Computed values

With rev-vdW-DF2, we obtain for NiO (I4/m) (keeping the SnO lattice) a net moment of 0.78 μB/atom.
Calculations on Al6TeSe2S3 (P3m1) (keeping the Ga6TeSe2S3 lattice) with HSE06+D3 yield a calculated band gap of 1.18 eV.